Cu2In2Sb (100) (#12), thickness t = 17.2 Å | LDA | computed electronic band gap 0.00 eV
orthorhombic MgSiN2 (Pna21), Pt substituting for Si, 1 in 8 | DSH | computed energy gap between occupied and unoccupied states 2.746 eV | net spin magnetisation per cell 2 μB | largest single-site spin moment (m_max) 0.704 μB
Co5Pd3 (11-20) (#156), thickness t = 6.5 Å | MEAM (force field) | surface energy 1.99 J/m2
Co8Ge (I4/mmm), neutral Co vacancy (next to 11 Co and 1 Ge), 27-atom cell | r²SCAN | density of electronic states g(E) within roughly 0.4 eV on either side of the Fermi level 0.771 states/eV per atom | electron spin polarization in an energy window around EF -62.88 % | net spin magnetisation per cell 41.01 μB | largest single-site spin moment (m_max) 1.921 μB
CuMnSnSe4 (#74) | r²SCAN | a-axis length 7.597 Å | b-axis lattice constant 7.740 Å | c-axis length 10.71 Å
RuIr5 (110) (#123), thickness t = 3.8 Å | r²SCAN | work function φ 5.68 eV
1T-SiTe2 (#164), Ir incorporated on the Si sublattice, 1 in every 9 substituted | r²SCAN (remark: doubtful: it includes the strain energy of another functional's geometry) | ΔE_sub -1.88 eV
SiO2 (Ibam) | PBEsol | computed electronic band gap 5.51 eV [experimental value: SiO2 (quartz, P3121): band gap 9.0 eV (approximate)]